Calculations on a single W adatom on Ru(0001) covered by one pseudomorphic Au layer with r²SCAN+rVV10 (remark: this method missed its lab check on metal adatoms; functionals disagree on its spin; the added element's arrangement is assumed; one such structure, met by chance) yield an adsorption energy relative to the gas-phase atom after incorporation into or restructuring of the surface of -6.903 eV.